compound, symmetry, theory, result
W₃Si₄, "I4/mmm, no. 139", TM, calculated bandgap energy 0.0 eV
Zr₂AgCd, "P4/mmm, no. 123", DFT (PBEsol), ΔH_f -0.1 eV per atom